Simulation summary

compound  space group  method  remark  net spin moment [Bohr magnetons per atom]
orthorhombic La$_3$Ag$_3$Al$_2$  Pmmm  DFT-r2SCAN  -  0.00
monoclinic AlO(NO$_3$)  P2/c  r2SCAN+rVV10  -  0.00
Sc3HfFePd3Sb4  R3m  r2SCAN+rVV10  the magnetic order is undecided  0.08
HgBH3Te  I-4  r2SCAN+rVV10  -  0.00
hexagonal Mn$_2$B$_5$  P6$_3$/mmc  DFT-PBEsol  -  0.00
monoclinic LuVBi$_2$  C2/m  r2SCAN+rVV10  -  0.00
tetragonal FeCrN$_2$  I$\bar{4}$2d  DFT-r2SCAN  -  0.50
tetragonal Cr$_5$CoGa$_3$  I4mm  DFT-PBEsol  the magnetic order is undecided  0.00
orthorhombic CaAg$_4$O$_3$  Ima2  DFT-r2SCAN  -  0.00
tetragonal Ni$_3$InP$_5$  P4/mbm  r2SCAN+rVV10  -  0.00
monoclinic LiMgZnTa$_2$N$_5$  Cc  DFT-r2SCAN  -  0.00
Fe9In3O16  P1  r2SCAN+U  -  0.00